CrTc4Si3 (I4/mcm) by r2SCAN -> largest site-resolved magnetic moment 2.26 μB, spontaneous magnetization 0.00 T, magnitude of the spin polarization at the Fermi level 0.00 %, E(lowest non-FM order) − E(FM) -303.9 meV per magnetic atom
V2Ti4Bi3K3O18 (P2, No. 3) by r2SCAN -> largest site-resolved magnetic moment 0.68 μB, spontaneous magnetization 0.00 T, E(lowest non-FM order) − E(FM) -3 meV per magnetic atom
Ni2CaO4 (P2/c, No. 13) by r2SCAN -> largest site-resolved magnetic moment 1.60 μB, spontaneous magnetization 0.00 T, E(lowest non-FM order) − E(FM) -4 meV per magnetic atom
Sc3Te2Se (R-3m, No. 166) by r2SCAN (remark: the magnetic order is undecided) -> largest site-resolved magnetic moment 0.12 μB, spontaneous magnetization 0.03 T, magnitude of the spin polarization at the Fermi level 1 %, E(lowest non-FM order) − E(FM) 2 meV per magnetic atom
NiPt3H2 (R-3m) by r2SCAN (remark: the magnetic order is undecided) -> largest site-resolved magnetic moment 0.17 μB, spontaneous magnetization 0.07 T, magnitude of the spin polarization at the Fermi level 8 %, E(lowest non-FM order) − E(FM) 1 meV per magnetic atom
AlCo3Ni2Na2O12 (C2/m, No. 12) by r2SCAN -> largest site-resolved magnetic moment 0.89 μB, spontaneous magnetization 0.00 T, magnitude of the spin polarization at the Fermi level 100 %, E(lowest non-FM order) − E(FM) -10 meV per magnetic atom
YTiRuO6 (P21/m) by r2SCAN -> largest site-resolved magnetic moment 1.32 μB, spontaneous magnetization 0.00 T, E(lowest non-FM order) − E(FM) -38 meV per magnetic atom
Mn9CoZn2N12 (P3m1, No. 156) by r2SCAN -> largest site-resolved magnetic moment 2.80 μB, spontaneous magnetization 0.34 T, magnitude of the spin polarization at the Fermi level 34 %